Simulation summary

With LDA, we obtain for monoclinic C₂CdN₂Se₂ (space group C2/m, monoclinic) (at p = 0.5 GPa) a calculated smallest direct gap of 1.948 eV.